First-principles data

We ran DFT (PBEsol) on LaTa₂Fe₃ [P4/mmm] and found that its volume is 15.6 Å³/atom.